RuCrV₂ (P4/mmm, no. 123) by r²SCAN → first-neighbor distance r(V–Cr) 2.57 Å, first-neighbor distance r(V–Ru) 2.57 Å
IrSr₂BaO₅ (Immm, no. 71) by r²SCAN → elastic stiffness constant C11 301 GPa, elastic stiffness constant C12 52.1 GPa, elastic stiffness constant C13 66.2 GPa, elastic stiffness constant C22 204 GPa, elastic stiffness constant C23 73.6 GPa, elastic stiffness constant C33 229 GPa
Fe₆CaAs₄ (P-6m2, no. 187) by r²SCAN → mean Bader effective charge QB of Ca 1.36 e, mean Bader effective charge QB of Fe 0.43 e, mean Bader effective charge QB of As -0.98 e
C₁₄H₈N₆S₂ (P-1, no. 2) by r²SCAN+rVV10 → E_f 0.1 eV/atom
NiMn(PO4)2 (R3) by r²SCAN+U → relative change in magnetic moment per unit volumetric strain, (dM/M)/(dV/V) 0.32, bulk modulus B 133 GPa
NZP-type RbZr₂As₃O₁₂ by r²SCAN → mean Bader effective charge QB of Rb 0.91 e, mean Bader effective charge QB of Zr 2.80 e, mean Bader effective charge QB of As 2.92 e, mean Bader effective charge QB of O -1.27 e
HgMgNaF₅ (C2/c, no. 15) by r²SCAN → electron DOS effective mass 0.80 m₀, NC (300 K) 1.8e+19 per cm³, energy difference between the first and second conduction bands 2.08 eV, mh* 12 m₀, density-of-states mass md* for holes 14 m₀, effective density of states in the valence band at 300 K 1.4e+21 per cm³
CoTi(SO4)3 (Cc) by r²SCAN+U → elastic stiffness constant C44 58.1 GPa, elastic stiffness constant C55 58.9 GPa, elastic stiffness constant C66 31.5 GPa, elastic stiffness constant C15 13.2 GPa, elastic stiffness constant C25 -11.7 GPa, elastic stiffness constant C35 -4.8 GPa
BaCaPdO3 (C2/m) by r²SCAN shifted to the HSE06 gap → static refractive index n(0) 2.22, electronic part of the relative permittivity (εel) 4.93, refractive index at 589 nm 2.33, long-wavelength Δn 0.223, double refraction for 589 nm light 0.296, optical absorption edge at 1 μm⁻¹ (direct transitions only) 3.00 eV
InVSc₂N (P4/mmm, no. 123) by r²SCAN with spin–orbit coupling → local orbital moment on V for spin quantisation along the c axis -0.022 Bohr magnetons, V orbital moment for magnetization along the a axis -0.025 Bohr magnetons
GaScGe₂ (I4/mmm, no. 139) by r²SCAN → E_f -0.3 eV/atom
SrCu3Ti4O12 (Im-3) by r²SCAN → V/N 10 Å³ per atom